hybrid DFT (HSE06) run on an O vacancy with added NH near the interface of amorphous SiO2 on amorphous InGaZnO4, 6.4 Å into the amorphous InGaZnO4 from interface 1 (remark: one site in one model; not checked against measurements) finished: NH-radical binding energy (bound if >0), q = +1 before and after binding = 3.47 eV, NH-radical binding energy (bound if >0), q = 0 before and after binding = 4.65 eV
HISS run on near-interface O vacancy with added NH, for a-Al2O3 on a-InGaZnO4, 0.4 Å from interface 2 on the amorphous Al2O3 side (remark: one site in one model; not checked against measurements) finished: NH-radical binding energy (bound if >0), q = 0 before and after binding = 5.35 eV